compound	space group	system	theory	result
AlGa4As4Sb	No. 8	(0 1 0) slab, t_film = 8.2 Å	MACE-MPA-0 (machine-learned potential)	surface energy 0.53 J/m2
CrTe	Fm-3m	Mn substituting for Cr, 1 in 16	MACE-MPA-0 (machine-learned potential)	substitution energy -0.21 eV
MgZn4S5	I-4	-	MACE-MPA-0 (machine-learned potential)	volume 20.8 Å³/atom
ZnGdSi	No. 187	(11-20) slab, t_film = 8.2 Å	PBEsol	surface energy 1.63 J/m2